Calculated properties

Calculations on Zn at the Σ9 (114)[1-10] symmetric tilt grain boundary in bcc W (solute in place of W, solute density per area 1.17 nm⁻²) with PBEsol + Landauer transport (remark: the same calculation in r2SCAN missed its lab check on pure metals' clean boundaries; may not be converged) yield a solute-induced increase in specific grain boundary resistance of 0.020 fΩ m², a Sharvin-corrected specific resistance of 1.25 fΩ m², a mean electron reflection probability of 54.3 % and a specific Landauer conductance (per unit area) of 0.4354 ×10¹⁵ S/m². With r2SCAN + Landauer transport, we obtain for Ni at the Σ5 CSL twist boundary on the (001) plane of fcc Cu (solute in place of Cu, solute density per area 1.56 nm⁻²) (remark: this method missed its lab check on pure metals' clean boundaries; the solute hardly binds there; the solute's site lies off the boundary plane; may not be converged) a solute-induced increase in specific grain boundary resistance of 0.017 fΩ m², a Sharvin-corrected specific resistance of 0.175 fΩ m², a mean electron reflection probability of 16.3 % and a specific Landauer conductance (per unit area) of 0.9270 ×10¹⁵ S/m². Calculations on Ti at the Σ19 (331)[1-10] symmetric tilt grain boundary in fcc Al (substituting for Al, 2.88 solute atoms per nm²) with r2SCAN + Landauer transport (remark: this method missed its lab check on pure metals' clean boundaries; may not be converged) yield a solute-induced increase in specific grain boundary resistance of 0.274 fΩ m², a Sharvin-corrected specific resistance of 0.647 fΩ m², a mean electron reflection probability of 47.1 % and a specific Landauer conductance (per unit area) of 0.7274 ×10¹⁵ S/m². With r2SCAN + Landauer transport, we obtain for Ti at the Σ = 9 (221)[1-10] symmetric tilt grain boundary in fcc Ir (solute in place of Ir, solute density per area 4.51 nm⁻²) (remark: this method missed its lab check on pure metals' clean boundaries; may not be converged) a solute-induced increase in specific grain boundary resistance of 0.282 fΩ m², a Sharvin-corrected specific resistance of 0.917 fΩ m², a mean electron reflection probability of 64.2 % and a specific Landauer conductance (per unit area) of 0.7003 ×10¹⁵ S/m². With PBEsol + Landauer transport, we obtain for Ag at the Σ = 9 (114)[1-10] symmetric tilt grain boundary in fcc Rh (solute in place of Rh, solute density per area 0.82 nm⁻²) (remark: the same calculation in r2SCAN missed its lab check on pure metals' clean boundaries; may not be converged) a solute-induced increase in specific grain boundary resistance of 0.042 fΩ m², a Sharvin-corrected specific resistance of 0.461 fΩ m², a mean electron reflection probability of 52.0 % and a specific Landauer conductance (per unit area) of 1.130 ×10¹⁵ S/m². With LAK + Landauer transport, we obtain for Zn at the (11-21)[1-100] symmetric tilt boundary in hexagonal close-packed Ru (solute in place of Ru, solute density per area 1.19 nm⁻²) (remark: the same calculation in r2SCAN missed its lab check on pure metals' clean boundaries; may not be converged) a solute-induced increase in specific grain boundary resistance of 0.089 fΩ m², a Sharvin-corrected specific resistance of 0.487 fΩ m², a mean electron reflection probability of 43.3 % and a specific Landauer conductance (per unit area) of 0.8894 ×10¹⁵ S/m². With LAK + Landauer transport, we obtain for Σ3 (111)[1-10] symmetric tilt grain boundary of CsCl-structured NiAl with substitutional Ag on Ni sites (areal solute density 1.76 atoms/nm²) (remark: the same calculation in r2SCAN missed its lab check on pure metals' clean boundaries; may not be converged) a solute-induced increase in specific grain boundary resistance of 0.071 fΩ m², a Sharvin-corrected specific resistance of 0.789 fΩ m², a mean electron reflection probability of 46.0 % and a specific Landauer conductance (per unit area) of 0.5829 ×10¹⁵ S/m². With r2SCAN + Landauer transport, we obtain for Ti replacing Si at the Σ = 3 (112)[1-10] symmetrical tilt grain boundary in C1 (fluorite) CoSi2 (areal solute density 0.96 atoms/nm²) (remark: this method missed its lab check on pure metals' clean boundaries; may not be converged) a solute-induced increase in specific grain boundary resistance of 0.15 fΩ m², a Sharvin-corrected specific resistance of 1.86 fΩ m², a mean electron reflection probability of 60.2 % and a specific Landauer conductance (per unit area) of 0.3231 ×10¹⁵ S/m². Calculations on Ru substituting for Ti at the (113) twin boundary in C54 TiSi2 (1.4 at./nm² of solute, a < b < c) with LAK + Landauer transport (remark: the same calculation in r2SCAN missed its lab check on pure metals' clean boundaries; may not be converged) yield a solute-induced increase in specific grain boundary resistance of 0.26 fΩ m², a Sharvin-corrected specific resistance of 1.92 fΩ m², a mean electron reflection probability of 53.7 % and a specific Landauer conductance (per unit area) of 0.2798 ×10¹⁵ S/m². Calculations on Ru-for-Ni substitution at the (011) twin boundary of MnP-structure NiSi (areal solute density 3.01 atoms/nm²) with LAK + Landauer transport (remark: the same calculation in r2SCAN missed its lab check on pure metals' clean boundaries; may not be converged) yield a solute-induced increase in specific grain boundary resistance of 0.44 fΩ m², a Sharvin-corrected specific resistance of 2.32 fΩ m², a mean electron reflection probability of 56.5 % and a specific Landauer conductance (per unit area) of 0.2436 ×10¹⁵ S/m². With r2SCAN + Landauer transport, we obtain for interstitial S at a high-Σ asymmetric grain boundary in bcc Mo (Σ75, (3 -4 0)/(2 -11 10), 52.2°) (93 sites prescreened with a machine-learned potential, this one at rank 67 from the most stable, 0.67 solute atoms per square nanometre) (remark: this method missed its lab check on pure metals' clean boundaries) a solute-induced increase in specific grain boundary resistance of 0.047 fΩ m², a Sharvin-corrected specific resistance of 0.991 fΩ m², an electron reflection coefficient R (mean), (3 -4 0) side incidence of 54.2 %, an electron reflection coefficient R (mean), (2 -11 10) side incidence of 53.5 % and a specific Landauer conductance (per unit area) of 0.5434 ×10¹⁵ S/m². With r2SCAN + Landauer transport, we obtain for Ta_Sc substitution at the Σ5 (310)[001] STGB in Cu3Au-type Al3Sc (areal solute density 1.89 atoms/nm²) (remark: this method missed its lab check on pure metals' clean boundaries; may not be converged) a solute-induced increase in specific grain boundary resistance of 0.050 fΩ m², a Sharvin-corrected specific resistance of 1.84 fΩ m², a mean electron reflection probability of 51.6 % and a specific Landauer conductance (per unit area) of 0.2801 ×10¹⁵ S/m².